First-principles data

When (111)-oriented polar orthorhombic HfO2 (space group Pca2_1) between short-circuited (0001)-oriented ruthenium electrodes (6 cation planes thick, hcp Ru strained to fit the film, abrupt single-domain model, polarization counted from cubic fluorite, with 1/2 O removed and 1/2 N added for each outermost cation at its top interface, polarized toward the top interface, at the interface that the polarization points toward) is calculated with r²SCAN+rVV10 (remark: not checked against measurements), the areal density of contacts from the film's N to the electrode's Ru is 13.4 per nm², the shortest length of contacts from the film's N to the electrode's Ru is 2.05 Å, the mean length of contacts from the film's N to the electrode's Ru is 2.08 Å, the areal density of contacts from the film's O to the electrode's Ru is 2.2 per nm², the shortest length of contacts from the film's O to the electrode's Ru is 2.15 Å and the mean length of contacts from the film's O to the electrode's Ru is 2.15 Å.